Calculations on trigonal ordered ZrS0.75Se0.25Te [P3m1, No. 156] with DFT-LDA (remark: doubtful: it includes the strain energy of another functional's geometry) yield an E_f of -1.2 eV/atom. Calculations on orthorhombic LaPd4Zn [Cmmm, No. 65] (-4.5% biaxial (100) strain at constant perpendicular cell length) with hybrid DFT (HSE06) yield an average DOS within approximately ±0.2 eV of the Fermi level of 0.255 states/eV per atom, an elastic strain energy of 75.82 meV per atom and an average in-plane normal stress (+ tensile, − compressive) of -16.77 GPa. With DSH, we obtain for double perovskite Sr2AlNbO6 a calculated Eg of 5.7 eV. Calculations on tetragonal Ti2WIn [P4/mmm, No. 123] with HISS (remark: without LO-TO splitting) yield a highest phonon wavenumber at q = 0 (without LO–TO splitting) of 314 1/cm. Calculations on monoclinic Au2ZnSnSTe3 [Cm, No. 8] with optB88-vdW yield an E_f of -0.2 eV/atom. Calculations on rhombohedral Cu3Sn2S2 [R-3m, No. 166] (with the lattice vectors of Pd3Sn2S2) with DFT (PBEsol) (remark: doubtful) yield an average DOS within approximately ±0.2 eV of the Fermi level of 0.470 states/eV per atom. With DFT (PBEsol), we obtain for tetragonal TaRhNi2 [P4/mmm, No. 123] a Debye temperature from elastic constants of 442.0 K. Experiment gives BaTa2O6 (tetragonal, P4/mbm) a band gap of 3.8 eV. With DFT (PBEsol), we obtain for tetragonal BaTa2O6 [P4/mmm, No. 123] a calculated Eg^dir of 2.509 eV.